Relaxed structures from a DFT study of the etch step (*O)SiF3 + HCl(g) → *OH + SiClF3(g) (HCl breaking the last Si-O back bond; once the site has reacted with 3 HF) on bare α-quartz SiO2(0001), closed by siloxane bridges

They can include metastable forms, forms that only their symmetry keeps from distorting, and reference structures, such as a clean host or a free molecule. Many lattices were held, and may come from another functional. Learned potentials proposed many of the starting structures, and made any amorphous part.

A slab (1 Cl, 3 F, 18 H, 77 O and 35 Si atoms), relaxed in r2SCAN+rVV10 with the first 56 atoms held:
134
Lattice="12.8783 0 0 -6.4392 11.153 0 0 0 25" pbc="T T F"
O 4.898 0.035 6
H 0.004 0.703 6.009
O 0.299 1.628 6
H 8.283 2.296 6.009
O 8.578 3.221 6
H 3.683 3.89 6.009
O 3.978 4.815 6
H -0.916 5.483 6.009
O -0.621 6.408 6
H 7.363 7.076 6.009
O 7.658 8.001 6
H 2.764 8.669 6.009
O 3.058 9.595 6
H -1.836 10.263 6.009
H 6.634 0.006 6.192
H 2.035 1.599 6.192
H 10.314 3.192 6.192
H 5.714 4.786 6.192
H 1.115 6.379 6.192
H -3.484 7.972 6.192
H 4.794 9.565 6.192
O 7.541 0.274 6.441
O 2.942 1.867 6.441
O -1.658 3.46 6.441
O 6.621 5.053 6.441
O 2.022 6.647 6.441
O -2.578 8.24 6.441
O 5.701 9.833 6.441
Si 4.106 0.968 7.098
Si -0.493 2.562 7.098
Si 7.786 4.155 7.098
Si 3.187 5.748 7.098
Si -1.413 7.341 7.098
Si 6.866 8.935 7.098
Si 2.267 10.528 7.098
O 9.677 0.513 7.697
O 5.077 2.107 7.697
O 0.478 3.7 7.697
O 8.757 5.293 7.697
O 4.157 6.887 7.697
O -0.442 8.48 7.697
O -5.042 10.073 7.697
O -0.869 1.538 8.291
O 7.41 3.131 8.291
O 2.81 4.724 8.291
O -1.789 6.317 8.291
O 6.49 7.911 8.291
O 1.891 9.504 8.291
O -2.709 11.097 8.291
Si 10.744 0.739 8.89
Si 6.144 2.333 8.89
Si 1.545 3.926 8.89
Si -3.054 5.519 8.89
Si 5.225 7.113 8.89
Si 0.625 8.706 8.89
Si -3.974 10.299 8.89
O 10.188 4.056 9.437
O -3.556 8.846 9.444
O 6.555 0.886 9.466
O 1.925 2.478 9.473
O 5.626 5.664 9.466
O 1.016 7.249 9.461
O 4.697 10.438 9.456
O 10.181 1.595 10.148
O 5.506 3.157 10.11
O 0.927 4.764 10.13
O -3.627 6.359 10.137
O 4.604 7.944 10.12
O -4.564 11.122 10.131
O 0.081 9.555 10.153
Si 1.85 1.462 10.722
Si 10.353 3.1 10.728
Si 5.541 4.648 10.71
Si 0.935 6.28 10.739
Si -3.632 7.861 10.712
Si 4.605 9.44 10.715
Si 0.053 11.06 10.743
H -0.414 3.885 10.875
O -1.126 3.499 11.411
O 0.514 1.528 11.627
O 6.833 4.914 11.642
O 7.724 0.327 11.714
O 3.076 1.826 11.703
O 4.245 4.767 11.679
O -0.381 6.327 11.674
O 2.186 6.596 11.7
O 7.931 7.969 11.655
O -2.39 8.224 11.683
O 3.296 9.559 11.667
O 5.859 9.755 11.68
O -1.265 11.147 11.688
O 9.301 3.303 11.937
Si 0.422 1.383 13.242
H -0.747 3.933 13.189
Si 7.85 0.361 13.337
Si 3.163 1.894 13.325
Si 4.206 4.599 13.306
Si 6.972 5.009 13.256
Si -0.424 6.111 13.31
Si 2.297 6.676 13.326
Si 7.884 7.756 13.271
Si -2.258 8.261 13.3
Si 3.258 9.401 13.294
Si 6.005 9.822 13.294
Si -1.33 11.002 13.316
Si 8.994 3.031 13.496
O 7.991 6.193 13.627
O -1.037 1.888 13.686
O 4.197 3.049 13.731
O -0.27 4.579 13.739
O 3.311 7.852 13.712
O -1.263 9.443 13.729
O -5.829 10.979 13.669
O 8.935 1.451 13.806
O 7.524 3.611 13.81
O -1.761 6.83 13.836
O 6.533 8.4 13.838
O 3.743 0.488 13.861
O 1.681 2.157 13.909
O 2.886 5.29 13.881
O 5.528 5.295 13.91
O 0.834 6.922 13.94
O -3.725 8.507 13.944
O 1.918 10.073 13.851
O 4.556 10.116 13.939
O 6.383 0.611 13.958
O 10.011 3.786 14.495
H 11.601 1.724 14.607
Si 10.467 3.905 16.022
H -3.889 7.865 16.044
F -1.451 2.69 16.344
F -1.649 5.231 16.315
F 9.243 3.778 16.988
Cl 8.451 7.133 16.951

A slab (1 Cl, 3 F, 18 H, 77 O and 35 Si atoms), relaxed in r2SCAN+rVV10 with the first 56 atoms held:
134
Lattice="12.8783 0 0 -6.4392 11.153 0 0 0 25" pbc="T T F"
O 4.898 0.035 6
H 0.004 0.703 6.009
O 0.299 1.628 6
H 8.283 2.296 6.009
O 8.578 3.221 6
H 3.683 3.89 6.009
O 3.978 4.815 6
H -0.916 5.483 6.009
O -0.621 6.408 6
H 7.363 7.076 6.009
O 7.658 8.001 6
H 2.764 8.669 6.009
O 3.058 9.595 6
H -1.836 10.263 6.009
H 6.634 0.006 6.192
H 2.035 1.599 6.192
H 10.314 3.192 6.192
H 5.714 4.786 6.192
H 1.115 6.379 6.192
H -3.484 7.972 6.192
H 4.794 9.565 6.192
O 7.541 0.274 6.441
O 2.942 1.867 6.441
O -1.658 3.46 6.441
O 6.621 5.053 6.441
O 2.022 6.647 6.441
O -2.578 8.24 6.441
O 5.701 9.833 6.441
Si 4.106 0.968 7.098
Si -0.493 2.562 7.098
Si 7.786 4.155 7.098
Si 3.187 5.748 7.098
Si -1.413 7.341 7.098
Si 6.866 8.935 7.098
Si 2.267 10.528 7.098
O 9.677 0.513 7.697
O 5.077 2.107 7.697
O 0.478 3.7 7.697
O 8.757 5.293 7.697
O 4.157 6.887 7.697
O -0.442 8.48 7.697
O -5.042 10.073 7.697
O -0.869 1.538 8.291
O 7.41 3.131 8.291
O 2.81 4.724 8.291
O -1.789 6.317 8.291
O 6.49 7.911 8.291
O 1.891 9.504 8.291
O -2.709 11.097 8.291
Si 10.744 0.739 8.89
Si 6.144 2.333 8.89
Si 1.545 3.926 8.89
Si -3.054 5.519 8.89
Si 5.225 7.113 8.89
Si 0.625 8.706 8.89
Si -3.974 10.299 8.89
O 10.194 4.048 9.407
O 4.707 10.435 9.444
O 6.549 0.883 9.464
O 1.942 2.479 9.464
O 5.623 5.66 9.454
O 0.992 7.243 9.466
O -3.555 8.853 9.466
O 10.18 1.587 10.145
O 5.53 3.161 10.123
O 0.932 4.755 10.137
O -3.625 6.355 10.139
O 4.608 7.942 10.123
O -4.58 11.129 10.124
O 0.086 9.556 10.154
Si 1.847 1.47 10.716
Si 10.317 3.103 10.711
Si 5.541 4.659 10.709
Si 0.932 6.269 10.742
Si -3.623 7.854 10.725
Si 4.615 9.443 10.706
Si 0.056 11.061 10.742
H -0.462 3.865 10.963
O -1.212 3.522 11.468
O 0.511 1.582 11.622
O 6.817 4.978 11.65
O 7.729 0.333 11.709
O 3.081 1.809 11.699
O 4.239 4.768 11.67
O -0.369 6.286 11.703
O 2.193 6.617 11.684
O 7.943 7.952 11.675
O -2.373 8.195 11.696
O 3.307 9.58 11.657
O 5.874 9.753 11.668
O -1.258 11.14 11.693
O 9.173 3.281 11.838
Si 0.416 1.436 13.24
Si 7.864 0.387 13.329
Si 3.172 1.891 13.319
Si 4.19 4.607 13.296
Si 6.947 5.038 13.264
Si -0.401 6.096 13.339
Si 2.305 6.705 13.307
Si 7.899 7.774 13.295
Si -2.244 8.249 13.314
Si 3.273 9.426 13.283
Si 6.021 9.849 13.279
Si -1.317 10.996 13.32
Si 8.971 3.067 13.428
O -5.836 11.024 13.647
O -1.02 1.958 13.731
O 4.198 3.058 13.721
H -0.866 3.925 13.744
O 7.974 6.208 13.685
O 3.328 7.875 13.697
O -1.244 9.434 13.73
O 8.945 1.492 13.781
O 7.505 3.637 13.8
O 3.759 0.491 13.865
O 1.695 2.177 13.906
O -0.19 4.612 13.872
O 2.873 5.309 13.866
O 5.502 5.316 13.915
O -1.758 6.804 13.857
O 0.845 6.967 13.919
O 6.552 8.438 13.85
O 1.943 10.105 13.853
O 4.571 10.147 13.924
O 6.395 0.616 13.957
O -3.704 8.511 13.95
O 10.058 3.829 14.361
H 9.887 4.765 14.53
H 11.496 1.61 14.556
F 10.837 1.566 16.333
F 8.641 2.786 16.77
Si 10.098 2.573 17.297
Cl -1.779 4.289 17.448
F 10.014 1.871 18.693

A slab (1 Cl, 3 F, 18 H, 77 O and 35 Si atoms), relaxed in r2SCAN+rVV10 with the first 56 atoms held:
134
Lattice="12.8783 0 0 -6.4392 11.153 0 0 0 25" pbc="T T F"
O 4.898 0.035 6
H 0.004 0.703 6.009
O 0.299 1.628 6
H 8.283 2.296 6.009
O 8.578 3.221 6
H 3.683 3.89 6.009
O 3.978 4.815 6
H -0.916 5.483 6.009
O -0.621 6.408 6
H 7.363 7.076 6.009
O 7.658 8.001 6
H 2.764 8.669 6.009
O 3.058 9.595 6
H -1.836 10.263 6.009
H 6.634 0.006 6.192
H 2.035 1.599 6.192
H 10.314 3.192 6.192
H 5.714 4.786 6.192
H 1.115 6.379 6.192
H -3.484 7.972 6.192
H 4.794 9.565 6.192
O 7.541 0.274 6.441
O 2.942 1.867 6.441
O -1.658 3.46 6.441
O 6.621 5.053 6.441
O 2.022 6.647 6.441
O -2.578 8.24 6.441
O 5.701 9.833 6.441
Si 4.106 0.968 7.098
Si -0.493 2.562 7.098
Si 7.786 4.155 7.098
Si 3.187 5.748 7.098
Si -1.413 7.341 7.098
Si 6.866 8.935 7.098
Si 2.267 10.528 7.098
O 9.677 0.513 7.697
O 5.077 2.107 7.697
O 0.478 3.7 7.697
O 8.757 5.293 7.697
O 4.157 6.887 7.697
O -0.442 8.48 7.697
O -5.042 10.073 7.697
O -0.869 1.538 8.291
O 7.41 3.131 8.291
O 2.81 4.724 8.291
O -1.789 6.317 8.291
O 6.49 7.911 8.291
O 1.891 9.504 8.291
O -2.709 11.097 8.291
Si 10.744 0.739 8.89
Si 6.144 2.333 8.89
Si 1.545 3.926 8.89
Si -3.054 5.519 8.89
Si 5.225 7.113 8.89
Si 0.625 8.706 8.89
Si -3.974 10.299 8.89
O 10.188 4.053 9.431
O 6.553 0.883 9.46
O 1.925 2.48 9.476
O 5.626 5.664 9.466
O 1.022 7.249 9.456
O -3.567 8.846 9.45
O 4.699 10.439 9.457
O 10.179 1.594 10.147
O 5.521 3.159 10.118
O 0.924 4.765 10.128
O -3.624 6.357 10.138
O 4.602 7.944 10.119
O -4.567 11.125 10.13
O 0.081 9.553 10.154
Si 1.845 1.462 10.724
Si 10.351 3.1 10.723
Si 5.546 4.653 10.716
Si 0.935 6.281 10.734
Si -3.637 7.858 10.719
Si 4.605 9.439 10.714
Si 0.051 11.06 10.737
H -0.416 3.886 10.871
O -1.128 3.499 11.407
O 0.51 1.53 11.632
O 7.722 0.33 11.708
O 3.072 1.824 11.707
O 4.249 4.763 11.683
O 6.834 4.936 11.65
O -0.384 6.337 11.663
O 2.187 6.593 11.697
O 7.926 7.946 11.664
O -2.393 8.229 11.683
O 3.294 9.561 11.664
O 5.859 9.751 11.68
O -1.267 11.151 11.683
O 9.296 3.303 11.929
H -0.744 3.946 13.144
Si 0.417 1.384 13.247
Si 7.854 0.362 13.328
Si 3.158 1.893 13.329
Si 4.203 4.597 13.31
Si 6.968 5.019 13.267
Si -0.427 6.116 13.299
Si 2.293 6.673 13.322
Si 7.888 7.76 13.287
Si -2.265 8.264 13.304
Si 3.256 9.399 13.291
Si 6.004 9.82 13.295
Si -1.336 10.996 13.308
Si 8.993 3.036 13.488
O -1.043 1.889 13.692
O 4.198 3.044 13.731
O -0.267 4.58 13.71
O 7.982 6.198 13.667
O 3.307 7.851 13.709
O -1.254 9.442 13.72
O -5.835 10.98 13.67
O 8.929 1.456 13.804
O 7.518 3.609 13.798
O -1.765 6.829 13.828
O 6.53 8.401 13.845
O 1.914 10.074 13.844
O 3.747 0.49 13.865
O 6.38 0.621 13.949
O 1.677 2.155 13.915
O 2.88 5.286 13.879
O 5.522 5.292 13.92
O 0.831 6.923 13.933
O -3.726 8.523 13.936
O 4.552 10.115 13.937
O 10.009 3.796 14.482
H 11.588 1.719 14.61
H 6.064 2.053 15.517
Si 10.457 3.943 16.009
F -1.6 5.242 16.269
F -1.532 2.693 16.382
Cl 6.014 2.516 16.714
F 9.217 3.947 16.961

A slab (1 Cl, 3 F, 18 H, 77 O and 35 Si atoms), relaxed in r2SCAN+rVV10 with the first 56 atoms held:
134
Lattice="12.8783 0 0 -6.4392 11.153 0 0 0 25" pbc="T T F"
O 4.898 0.035 6
H 0.004 0.703 6.009
O 0.299 1.628 6
H 8.283 2.296 6.009
O 8.578 3.221 6
H 3.683 3.89 6.009
O 3.978 4.815 6
H -0.916 5.483 6.009
O -0.621 6.408 6
H 7.363 7.076 6.009
O 7.658 8.001 6
H 2.764 8.669 6.009
O 3.058 9.595 6
H -1.836 10.263 6.009
H 6.634 0.006 6.192
H 2.035 1.599 6.192
H 10.314 3.192 6.192
H 5.714 4.786 6.192
H 1.115 6.379 6.192
H -3.484 7.972 6.192
H 4.794 9.565 6.192
O 7.541 0.274 6.441
O 2.942 1.867 6.441
O -1.658 3.46 6.441
O 6.621 5.053 6.441
O 2.022 6.647 6.441
O -2.578 8.24 6.441
O 5.701 9.833 6.441
Si 4.106 0.968 7.098
Si -0.493 2.562 7.098
Si 7.786 4.155 7.098
Si 3.187 5.748 7.098
Si -1.413 7.341 7.098
Si 6.866 8.935 7.098
Si 2.267 10.528 7.098
O 9.677 0.513 7.697
O 5.077 2.107 7.697
O 0.478 3.7 7.697
O 8.757 5.293 7.697
O 4.157 6.887 7.697
O -0.442 8.48 7.697
O -5.042 10.073 7.697
O -0.869 1.538 8.291
O 7.41 3.131 8.291
O 2.81 4.724 8.291
O -1.789 6.317 8.291
O 6.49 7.911 8.291
O 1.891 9.504 8.291
O -2.709 11.097 8.291
Si 10.744 0.739 8.89
Si 6.144 2.333 8.89
Si 1.545 3.926 8.89
Si -3.054 5.519 8.89
Si 5.225 7.113 8.89
Si 0.625 8.706 8.89
Si -3.974 10.299 8.89
O 10.189 4.056 9.436
O -3.558 8.846 9.443
O 6.555 0.886 9.465
O 1.923 2.478 9.475
O 5.626 5.664 9.466
O 1.017 7.249 9.459
O 4.698 10.438 9.456
O 10.18 1.595 10.147
O 5.506 3.157 10.11
O 0.926 4.765 10.129
O -3.628 6.358 10.136
O 4.605 7.944 10.12
O -4.563 11.122 10.132
O 0.082 9.555 10.153
Si 1.849 1.462 10.724
Si 10.352 3.1 10.727
Si 5.539 4.648 10.711
Si 0.934 6.28 10.737
Si -3.635 7.861 10.711
Si 4.605 9.441 10.715
Si 0.054 11.061 10.743
H -0.414 3.884 10.873
O -1.125 3.497 11.409
O 0.513 1.524 11.631
O 6.832 4.915 11.642
O 7.724 0.329 11.714
O 3.075 1.828 11.705
O 4.244 4.766 11.68
O -0.383 6.331 11.67
O 2.185 6.595 11.699
O 7.927 7.967 11.652
O -2.393 8.226 11.682
O 3.295 9.561 11.666
O 5.859 9.757 11.68
O -1.265 11.146 11.687
O 9.3 3.303 11.935
Si 0.421 1.382 13.246
H -0.746 3.939 13.172
Si 7.849 0.363 13.337
Si 3.162 1.895 13.327
Si 4.205 4.599 13.307
Si 6.97 5.01 13.256
Si -0.425 6.114 13.306
Si 2.296 6.676 13.324
Si 7.881 7.756 13.269
Si -2.26 8.262 13.299
Si 3.257 9.402 13.293
Si 6.003 9.822 13.295
Si -1.331 11.001 13.315
Si 8.993 3.034 13.494
O 7.989 6.193 13.628
O -1.037 1.889 13.69
O 4.195 3.05 13.733
O -0.27 4.58 13.729
O 3.31 7.853 13.709
O -1.265 9.443 13.729
O -5.831 10.978 13.675
O 8.934 1.454 13.806
O 7.523 3.612 13.809
O -1.764 6.83 13.832
O 6.53 8.399 13.838
O 1.917 10.074 13.848
O 3.742 0.488 13.86
O 1.68 2.155 13.914
O 2.884 5.29 13.882
O 5.526 5.296 13.911
O 0.833 6.923 13.937
O -3.728 8.511 13.939
O 4.554 10.115 13.939
O 6.381 0.613 13.957
O 10.012 3.793 14.488
H 11.606 1.745 14.615
Si 10.464 3.932 16.014
H -3.924 7.964 16.063
F -1.635 5.251 16.295
F -1.471 2.71 16.357
F 9.233 3.84 16.975
Cl 8.468 7.181 16.955

A slab (1 Cl, 3 F, 18 H, 77 O and 35 Si atoms), relaxed in r2SCAN+rVV10 with the first 56 atoms held:
134
Lattice="12.8783 0 0 -6.4392 11.153 0 0 0 25" pbc="T T F"
O 4.898 0.035 6
H 0.004 0.703 6.009
O 0.299 1.628 6
H 8.283 2.296 6.009
O 8.578 3.221 6
H 3.683 3.89 6.009
O 3.978 4.815 6
H -0.916 5.483 6.009
O -0.621 6.408 6
H 7.363 7.076 6.009
O 7.658 8.001 6
H 2.764 8.669 6.009
O 3.058 9.595 6
H -1.836 10.263 6.009
H 6.634 0.006 6.192
H 2.035 1.599 6.192
H 10.314 3.192 6.192
H 5.714 4.786 6.192
H 1.115 6.379 6.192
H -3.484 7.972 6.192
H 4.794 9.565 6.192
O 7.541 0.274 6.441
O 2.942 1.867 6.441
O -1.658 3.46 6.441
O 6.621 5.053 6.441
O 2.022 6.647 6.441
O -2.578 8.24 6.441
O 5.701 9.833 6.441
Si 4.106 0.968 7.098
Si -0.493 2.562 7.098
Si 7.786 4.155 7.098
Si 3.187 5.748 7.098
Si -1.413 7.341 7.098
Si 6.866 8.935 7.098
Si 2.267 10.528 7.098
O 9.677 0.513 7.697
O 5.077 2.107 7.697
O 0.478 3.7 7.697
O 8.757 5.293 7.697
O 4.157 6.887 7.697
O -0.442 8.48 7.697
O -5.042 10.073 7.697
O -0.869 1.538 8.291
O 7.41 3.131 8.291
O 2.81 4.724 8.291
O -1.789 6.317 8.291
O 6.49 7.911 8.291
O 1.891 9.504 8.291
O -2.709 11.097 8.291
Si 10.744 0.739 8.89
Si 6.144 2.333 8.89
Si 1.545 3.926 8.89
Si -3.054 5.519 8.89
Si 5.225 7.113 8.89
Si 0.625 8.706 8.89
Si -3.974 10.299 8.89
O 10.193 4.056 9.436
O -3.559 8.846 9.445
O 6.557 0.885 9.461
O 1.925 2.477 9.47
O 5.625 5.663 9.464
O 1.01 7.249 9.466
O 4.696 10.437 9.455
O 10.185 1.596 10.149
O 5.51 3.157 10.113
O 0.929 4.762 10.132
O -3.632 6.357 10.134
O 4.606 7.943 10.121
O -4.562 11.123 10.133
O 0.078 9.555 10.151
Si 1.851 1.464 10.721
Si 10.356 3.102 10.728
Si 5.543 4.65 10.71
Si 0.934 6.277 10.742
Si -3.636 7.859 10.713
Si 4.607 9.441 10.714
Si 0.051 11.061 10.738
H -0.413 3.883 10.89
O -1.129 3.503 11.423
O 0.514 1.53 11.626
O 6.835 4.92 11.641
O 5.17 0.001 11.681
O 7.723 0.323 11.71
O 3.076 1.835 11.702
O 4.248 4.769 11.68
O -0.379 6.311 11.685
O 2.186 6.598 11.701
O 7.928 7.966 11.656
O -2.385 8.213 11.676
O 3.297 9.559 11.666
O 5.86 9.761 11.679
O 9.295 3.303 11.93
Si 0.425 1.387 13.241
Si 7.846 0.357 13.332
Si 3.165 1.899 13.324
H -0.761 3.927 13.265
Si 4.21 4.602 13.307
Si 6.975 5.017 13.255
Si -0.426 6.115 13.321
Si 2.299 6.678 13.326
Si 7.889 7.764 13.278
Si -2.261 8.269 13.295
Si 3.259 9.402 13.293
Si 6.006 9.824 13.293
Si -1.332 11.005 13.308
Si 8.985 3.027 13.486
O 7.998 6.197 13.627
O -1.03 1.903 13.694
O 4.199 3.053 13.733
O 3.315 7.853 13.712
O -1.257 9.447 13.715
O -5.833 10.984 13.671
O 8.93 1.448 13.799
O 7.521 3.615 13.808
O -0.285 4.592 13.789
O -1.76 6.842 13.845
O 6.53 8.401 13.835
O 1.916 10.07 13.848
O 3.742 0.491 13.856
O 1.682 2.162 13.909
O 2.888 5.292 13.882
O 5.53 5.301 13.912
O 0.837 6.924 13.942
O -3.723 8.524 13.93
O 4.555 10.119 13.938
O 6.381 0.615 13.951
O 10.007 3.772 14.49
H 11.627 1.749 14.621
Si 10.427 3.911 16.021
F -1.867 5.325 16.341
F -1.359 2.821 16.352
H -3.56 7.095 16.387
Cl 8.145 7.048 16.898
F 9.211 3.644 16.969

A slab (1 Cl, 3 F, 18 H, 77 O and 35 Si atoms), relaxed in r2SCAN+rVV10 with the first 56 atoms held:
134
Lattice="12.8783 0 0 -6.4392 11.153 0 0 0 25" pbc="T T F"
O 4.898 0.035 6
H 0.004 0.703 6.009
O 0.299 1.628 6
H 8.283 2.296 6.009
O 8.578 3.221 6
H 3.683 3.89 6.009
O 3.978 4.815 6
H -0.916 5.483 6.009
O -0.621 6.408 6
H 7.363 7.076 6.009
O 7.658 8.001 6
H 2.764 8.669 6.009
O 3.058 9.595 6
H -1.836 10.263 6.009
H 6.634 0.006 6.192
H 2.035 1.599 6.192
H 10.314 3.192 6.192
H 5.714 4.786 6.192
H 1.115 6.379 6.192
H -3.484 7.972 6.192
H 4.794 9.565 6.192
O 7.541 0.274 6.441
O 2.942 1.867 6.441
O -1.658 3.46 6.441
O 6.621 5.053 6.441
O 2.022 6.647 6.441
O -2.578 8.24 6.441
O 5.701 9.833 6.441
Si 4.106 0.968 7.098
Si -0.493 2.562 7.098
Si 7.786 4.155 7.098
Si 3.187 5.748 7.098
Si -1.413 7.341 7.098
Si 6.866 8.935 7.098
Si 2.267 10.528 7.098
O 9.677 0.513 7.697
O 5.077 2.107 7.697
O 0.478 3.7 7.697
O 8.757 5.293 7.697
O 4.157 6.887 7.697
O -0.442 8.48 7.697
O -5.042 10.073 7.697
O -0.869 1.538 8.291
O 7.41 3.131 8.291
O 2.81 4.724 8.291
O -1.789 6.317 8.291
O 6.49 7.911 8.291
O 1.891 9.504 8.291
O -2.709 11.097 8.291
Si 10.744 0.739 8.89
Si 6.144 2.333 8.89
Si 1.545 3.926 8.89
Si -3.054 5.519 8.89
Si 5.225 7.113 8.89
Si 0.625 8.706 8.89
Si -3.974 10.299 8.89
O 10.19 4.054 9.431
O -3.566 8.846 9.45
O 6.554 0.883 9.46
O 1.923 2.48 9.478
O 5.624 5.662 9.465
O 1.021 7.25 9.458
O 4.699 10.439 9.458
O 10.178 1.594 10.147
O 5.52 3.158 10.118
O 0.925 4.765 10.128
O -3.625 6.357 10.137
O 4.604 7.944 10.119
O -4.566 11.124 10.13
O 0.08 9.554 10.153
Si 1.845 1.462 10.726
Si 10.352 3.1 10.723
Si 5.545 4.653 10.715
Si 0.936 6.281 10.735
Si -3.637 7.858 10.719
Si 4.607 9.439 10.716
Si 0.051 11.06 10.737
H -0.415 3.886 10.869
O -1.125 3.496 11.405
O 0.511 1.526 11.634
O 6.834 4.939 11.648
O 5.173 -0.001 11.683
O 7.723 0.329 11.709
O 3.072 1.824 11.707
O 4.249 4.763 11.683
O -0.383 6.335 11.665
O 2.187 6.592 11.698
O 7.926 7.947 11.664
O -2.392 8.228 11.683
O 3.296 9.559 11.666
O 5.86 9.752 11.683
O 9.299 3.304 11.929
H -0.745 3.942 13.151
Si 7.855 0.362 13.328
Si 0.417 1.384 13.25
Si 3.159 1.893 13.329
Si 4.204 4.597 13.31
Si 6.968 5.02 13.264
Si -0.428 6.115 13.3
Si 2.293 6.671 13.324
Si 7.889 7.76 13.287
Si -2.264 8.264 13.304
Si 3.256 9.398 13.293
Si 6.004 9.82 13.298
Si -1.335 10.996 13.307
Si 8.992 3.037 13.488
O -1.04 1.892 13.696
O 4.2 3.044 13.731
O -0.271 4.578 13.715
O 7.984 6.197 13.665
O 3.306 7.85 13.711
O -1.253 9.442 13.719
O -5.835 10.98 13.675
O 8.93 1.457 13.804
O 7.516 3.608 13.794
O -1.765 6.829 13.828
O 6.53 8.399 13.845
O 1.915 10.074 13.845
O 3.749 0.49 13.866
O 6.381 0.62 13.949
O 1.679 2.155 13.916
O 2.881 5.285 13.881
O 5.523 5.293 13.919
O 0.831 6.92 13.936
O -3.725 8.523 13.936
O 4.552 10.113 13.939
O 10.004 3.799 14.484
H 11.598 1.736 14.618
H 6.078 2.016 15.522
Si 10.466 3.944 16.006
F -1.606 5.253 16.267
F -1.503 2.701 16.359
Cl 6.069 2.504 16.71
F 9.24 3.925 16.975

A slab (18 H, 77 O and 34 Si atoms), relaxed in r2SCAN+rVV10 with the first 56 atoms held:
129
Lattice="12.8783 0 0 -6.4392 11.153 0 0 0 25" pbc="T T F"
O 4.898 0.035 6
H 0.004 0.703 6.009
O 0.299 1.628 6
H 8.283 2.296 6.009
O 8.578 3.221 6
H 3.683 3.89 6.009
O 3.978 4.815 6
H -0.916 5.483 6.009
O -0.621 6.408 6
H 7.363 7.076 6.009
O 7.658 8.001 6
H 2.764 8.669 6.009
O 3.058 9.595 6
H -1.836 10.263 6.009
H 6.634 0.006 6.192
H 2.035 1.599 6.192
H 10.314 3.192 6.192
H 5.714 4.786 6.192
H 1.115 6.379 6.192
H -3.484 7.972 6.192
H 4.794 9.565 6.192
O 7.541 0.274 6.441
O 2.942 1.867 6.441
O -1.658 3.46 6.441
O 6.621 5.053 6.441
O 2.022 6.647 6.441
O -2.578 8.24 6.441
O 5.701 9.833 6.441
Si 4.106 0.968 7.098
Si -0.493 2.562 7.098
Si 7.786 4.155 7.098
Si 3.187 5.748 7.098
Si -1.413 7.341 7.098
Si 6.866 8.935 7.098
Si 2.267 10.528 7.098
O 9.677 0.513 7.697
O 5.077 2.107 7.697
O 0.478 3.7 7.697
O 8.757 5.293 7.697
O 4.157 6.887 7.697
O -0.442 8.48 7.697
O -5.042 10.073 7.697
O -0.869 1.538 8.291
O 7.41 3.131 8.291
O 2.81 4.724 8.291
O -1.789 6.317 8.291
O 6.49 7.911 8.291
O 1.891 9.504 8.291
O -2.709 11.097 8.291
Si 10.744 0.739 8.89
Si 6.144 2.333 8.89
Si 1.545 3.926 8.89
Si -3.054 5.519 8.89
Si 5.225 7.113 8.89
Si 0.625 8.706 8.89
Si -3.974 10.299 8.89
O 10.152 4.053 9.44
O 1.059 7.262 9.446
O -3.568 8.847 9.447
O 6.547 0.882 9.458
O 1.914 2.467 9.483
O 5.643 5.675 9.486
O 4.714 10.446 9.466
O 10.135 1.573 10.139
O 5.513 3.162 10.111
O 1.01 4.78 10.136
O -3.612 6.364 10.14
O 4.597 7.945 10.115
O 0.069 9.552 10.148
O -4.549 11.122 10.148
Si 1.892 1.461 10.733
Si 10.329 3.08 10.704
Si 5.567 4.65 10.725
Si 0.967 6.279 10.714
Si -3.63 7.865 10.72
Si 4.61 9.436 10.713
Si 0.051 11.057 10.735
O -1.052 3.361 11.235
H -0.434 2.598 11.274
O -0.374 6.402 11.612
O 5.181 0.003 11.693
O 7.736 0.318 11.689
O 0.556 1.515 11.689
O 3.092 1.837 11.733
O 4.277 4.771 11.701
O 6.862 4.889 11.66
O 2.195 6.607 11.714
O 7.929 7.949 11.662
O -2.396 8.257 11.688
O 3.308 9.554 11.674
O 5.87 9.746 11.677
O 9.348 3.365 11.944
H -0.71 4.046 12.644
Si -0.455 6.121 13.226
Si 7.88 0.39 13.307
Si 0.453 1.332 13.334
Si 4.246 4.604 13.326
Si 7.025 4.979 13.277
Si 2.296 6.659 13.334
Si 7.903 7.737 13.282
Si -2.263 8.285 13.309
Si 3.253 9.401 13.299
Si 6.021 9.776 13.288
Si -1.299 11.01 13.321
Si 3.191 1.896 13.357
Si 9.09 3.065 13.528
O -0.45 4.531 13.475
O 8.024 6.181 13.645
O 9.011 1.45 13.73
O 3.275 7.862 13.747
O -1.244 9.452 13.736
O -5.799 10.919 13.682
O -0.996 1.838 13.795
O 4.213 3.055 13.761
O 7.592 3.593 13.837
O -1.756 6.847 13.818
O 6.524 8.352 13.835
O 1.93 10.101 13.849
O 3.776 0.492 13.882
O 6.416 0.64 13.939
O 2.927 5.296 13.901
O 5.578 5.27 13.935
O 0.82 6.82 13.947
O -3.731 8.529 13.938
O 4.572 10.117 13.929
O 1.705 2.133 13.959
H 11.262 1.196 14.166
H -1.872 3.898 14.373
O 10.061 3.774 14.569
